According to HSE06-D3(BJ)//r2SCAN+rVV10, the etch step (*O)3Si(OH) + HF(g) + NH3(g) → (*O)2SiF(OH) + *OH + NH3(g) (HF breaking the Si-O back bond, with NH3 as the proton's relay) on amorphous SiO2 with 4.1 OH per nm² (at a site where one Si atom starts bonded to O at 1.60, O at 1.63, O at 1.64, O at 1.64 Å, 1.45 nm² cell) (remark: not checked against measurements; one patch of a glass that a learned potential made; one site of one small amorphous model; the surface is metastable, as it has a lower form) has a co-adsorption energy of both molecules before reaction (negative if bound) of -1.76 eV, an overall reaction energy, separated reactants to separated products of -0.74 eV, an E_rxn at the best site found, isolated reactants to isolated products of -1.56 eV and a reaction energy before product desorption, relative to the separated reactants of -1.45 eV.